First-principles data

| crystal | symmetry | case | functional | remark | result |
|---|---|---|---|---|---|
| orthorhombic Pb2Sn2Se2STe | Pmmm, no. 47 | - | MACE-MPA-0 (machine-learned potential) | - | Γ-point frequency of the computational cell's topmost phonon branch 160.2 cm-1 |
| CuAgGa2Br8 | C2 | - | r²SCAN+D4 | - | Γ-point frequency of the computational cell's topmost phonon branch 276.9 cm-1; ΔE_mix vs. I-4 CuGaBr4 and I-4 AgGaBr4 2.873 meV/atom |
| monoclinic InBr2Cl | C2, no. 5 | - | r²SCAN+D3(BJ) | - | Γ-point frequency of the computational cell's topmost phonon branch 258.4 cm-1; ΔE_mix vs. C2/m InCl3 and C2/m InBr3 2.275 meV/atom |
| orthorhombic MgMn2O3 | Immm, no. 71 | on the lattice of MgCu2O3 | HSE06 | - | Γ-point frequency of the computational cell's topmost phonon branch 650.3 cm-1; highest spin magnetic moment among all atomic sites 4.271 μB |
| orthorhombic LiSi2P3 | Imm2, no. 44 | - | PET-MAD-S 1.6 (machine-learned potential) | - | Γ-point frequency of the computational cell's topmost phonon branch 515.6 cm-1 |
| CuTaO3 | C2/m | - | PBEsol | - | Γ-point frequency of the computational cell's topmost phonon branch 909.0 cm-1 |
| monoclinic Hf2H4SeS3 | Cm, no. 8 | - | rVV10 | doubtful: the cell may not be fully relaxed | Γ-point frequency of the computational cell's topmost phonon branch 4277 cm-1 |
| tetragonal Zr2Ge2TeSe | P4mm, no. 99 | - | PBEsol | - | Γ-point frequency of the computational cell's topmost phonon branch 244.4 cm-1 |
| monoclinic barium orthostannate | P2_1/m, no. 11 | - | PBEsol | - | Γ-point frequency of the computational cell's topmost phonon branch 654.9 cm-1 |
| tetragonal In2PN | P-4m2, no. 115 | - | r2SCAN | - | Γ-point frequency of the computational cell's topmost phonon branch 464.0 cm-1; ΔE_mix vs. F-43m InP and F-43m InN 156.1 meV/atom |
| monoclinic bromine monochloride | Cm, no. 8 | - | LDA | - | Γ-point frequency of the computational cell's topmost phonon branch 317.8 cm-1 |
| monoclinic ordered LaAl0.75Ga0.25 | Cm, no. 8 | - | MACE-MPA-0 (machine-learned potential) | - | Γ-point frequency of the computational cell's topmost phonon branch 251.6 cm-1 |
| monoclinic Cs2SnPbSb2 | Pm, no. 6 | - | r2SCAN | - | Γ-point frequency of the computational cell's topmost phonon branch 155.9 cm-1; ΔE_mix vs. P3m1 CsSnSb and P3m1 CsPbSb 0.905 meV/atom |
| monoclinic RbTlPdF3Br | Pm, no. 6 | - | GAM | - | Γ-point frequency of the computational cell's topmost phonon branch 437.2 cm-1; ΔE_mix vs. Amm2 Rb2PdF3Br and Amm2 Tl2PdF3Br -0.723 meV/atom |
| tetragonal MgNaAgSnS4 | I-4, no. 82 | - | r2SCAN | - | Γ-point frequency of the computational cell's topmost phonon branch 348.9 cm-1 |
| SrZrO3 | P21/m | - | r²SCAN+D3(BJ)-ATM | - | Γ-point frequency of the computational cell's topmost phonon branch 771.0 cm-1 |